Simulation summary

The (101) surface of Zr5TiN6 (space group C2/m) was studied in the study of adsorption in HSE06 (starting from r2SCAN's structures), where its HSE06 adsorption energy of S equals -3.18 eV.
Within the study of adsorption in HSE06 (starting from r2SCAN's structures), the (111) face of In4SnS4 (space group No. 205) is found to have a HSE06 adsorption energy of S of -0.30 eV.
The (101) face of Mg2AuInTe4 (space group No. 121) was studied in the study of adsorption in HSE06 (starting from r2SCAN+rVV10's structures), where its HSE06 adsorption energy of S equals 0.17 eV.
Within the study of adsorption in HSE06 (starting from r2SCAN's structures), the (301) face of lautite (CuAsS) (space group No. 62) is found to have a HSE06 adsorption energy of S of 0.26 eV.
Within the study of adsorption in HSE06 (starting from r2SCAN's structures), the (20-1) face of Li5Cu7 (space group No. 12) is found to have a HSE06 adsorption energy of S of -2.53 eV.
Within the study of adsorption in HSE06 (starting from r2SCAN+rVV10's structures), the (001) surface of Ag2HgGeTeSe3 (space group Cm) (remark: on one of two sides that nearly tie) is found to have a HSE06 adsorption energy of S of 1.06 eV and a difference in adsorption energies (O minus S) at the HSE06 level of 0.73 eV.
Within the study of adsorption in HSE06 (starting from r2SCAN's structures), the (20-1) surface of SrPd3Bi2 (space group C2/m) is found to have a HSE06 adsorption energy of S of -1.28 eV.
The (100) surface of PdSe (space group P42/m) (slab: large) was studied in the study of adsorption in HSE06 (starting from r2SCAN's structures), where its HSE06 adsorption energy of S equals -0.10 eV.
The (001) face of AgCuHgSnTe4 (space group No. 82) was studied in the study of adsorption in HSE06 (starting from r2SCAN+rVV10's structures), where its HSE06 adsorption energy of S equals 0.49 eV.
Within the study of adsorption in HSE06 (starting from r2SCAN+rVV10's structures), the (001) face of Ca2Ge (space group No. 62) is found to have a HSE06 adsorption energy of S of -2.19 eV.
The (112) surface of Cu2PS4 (space group I-4) was studied in the study of adsorption in HSE06 (starting from r2SCAN's structures), where its HSE06 adsorption energy of S equals -0.16 eV.
Within the study of adsorption in HSE06 (starting from r2SCAN+rVV10's structures), the (001) face of SrCaGe (space group No. 62) is found to have a HSE06 adsorption energy of S of -2.31 eV.
Within the study of adsorption in HSE06 (starting from r2SCAN's structures), the (103) surface of NdCu2Ga2 (space group I4/mmm) is found to have a HSE06 adsorption energy of S of -2.24 eV.
The (001) face of CaPt3As (space group No. 129) was studied in the study of adsorption in HSE06 (starting from r2SCAN's structures), where its HSE06 adsorption energy of S equals -1.816 eV.
Within the study of adsorption in HSE06 (starting from r2SCAN's structures), the (001) face of orthorhombic Cu3Ge is found to have a HSE06 adsorption energy of S of -0.54 eV.
The (010) surface of Cu2SnSeS2 (space group Cc) was studied in the study of adsorption in HSE06 (starting from r2SCAN's structures) (remark: at this coverage), where its HSE06 adsorption energy of S equals 0.98 eV.
The (10-10) face of Cu3Sn (space group No. 194) was studied in the study of adsorption in HSE06 (starting from r2SCAN's structures), where its HSE06 adsorption energy of S equals -0.767 eV.
Within the study of adsorption in HSE06 (starting from r2SCAN's structures), the (001) face of Cu31Ag9 (space group No. 1) is found to have a HSE06 adsorption energy of S of -1.10 eV.
Within the study of adsorption in HSE06 (starting from r2SCAN's structures), the (001) face of Hf3NiGe3 (space group No. 12) (slab: large) is found to have a HSE06 adsorption energy of S of -2.19 eV.
The (110) face of chalcopyrite CuAlSe2 (space group No. 122) was studied in the study of adsorption in HSE06 (starting from r2SCAN's structures), where its HSE06 adsorption energy of S equals 0.60 eV.
Within the study of adsorption in HSE06 (starting from r2SCAN's structures), the (130) face of Sr2PtAs2 (space group No. 36) is found to have a HSE06 adsorption energy of S of -1.18 eV.
The (10-14) face of CaZrPt2As2 (space group No. 194) was studied in the study of adsorption in HSE06 (starting from r2SCAN's structures), where its HSE06 adsorption energy of S equals -1.753 eV.
Within the study of adsorption in HSE06 (starting from r2SCAN+rVV10's structures), the (10-1) face of Sn4Te3Se (space group No. 13) is found to have a HSE06 adsorption energy of S of 0.81 eV.